Calculated properties

DFT (r2SCAN) run on ZrO2 (P42/nmc), tetragonal structure, in tension along [110], other stresses relaxed finished: E (small strain) = 430 GPa